1. Zr6FeBi2 (P31m), Sn on the Bi site, 1 in 6: HSE (remark: doubtful: a reported test of magnetic order or of stability may not show what is said of it) substitutional energy -0.54 eV
2. Zr2AuAl2 (P4/mbm), Pt on the Au site, 1 in 8: N12 (remark: doubtful: it includes the strain energy of another functional's geometry) substitutional energy -1.12 eV
3. A15 Nb3Pt (Pm-3n), Zn on the Pt site, 1 in 8: GGA-PBEsol substitutional energy 1.32 eV
4. ScIr2Ga4 (R-3m), Sn substituting for Ga (10-fold site), 1 in 16: mBEEF (remark: doubtful: it includes the strain energy of another functional's geometry) substitutional energy 0.59 eV
5. Ag2CuPSe4 (I-4), As on the P site, 1 in 5: r²SCAN substitutional energy 0.27 eV
6. Ti2Ru5Al3 (P-1), Cd on the Al site (site 1 of 2), 1 in 9: GGA-PBEsol substitutional energy 2.76 eV
7. TaNbSi2P2 (P4mm), As on the P site (next to 4 Nb, 4 P and 1 Ta), 1 in 16: PET-MAD-S 1.6 (machine-learned potential) substitutional energy 0.36 eV
8. W2Ir5Pt (Amm2), Rh on the Ir site (site 2 of 3), 1 in 20: GGA-PBEsol substitutional energy -0.06 eV